DFT results

Crystal & Symmetry & Case & Method & Remark & Result \\
\hline
wurtzite magnesium selenide & P6_3mc, No. 186 & biaxially strained by -1.5% in the (10-10) plane & PBEsol+D3(BJ)+SOC & - & strain energy Es 2.100 meV per atom; average in-plane stress (σxx + σyy)/2 (tensile > 0) -0.858 GPa \\
orthorhombic perovskite barium metatitanate & - & [001], [010] shear strain component = +1.5% & PBEsol & - & strain energy Es 0.198 meV per atom; σ_shear 0.355 GPa \\
LaPdGe2Si & I4mm & +1% biaxial strain in the (100) plane & HSE06 & doubtful & strain energy Es 2.171 meV per atom \\
CaK2Cl4 & C2/m, No. 12 & biaxially strained by -1% in the (010) plane & MACE-MPA-0 (machine-learned potential) & - & strain energy Es 0.641 meV per atom; average in-plane stress (σxx + σyy)/2 (tensile > 0) -0.356 GPa \\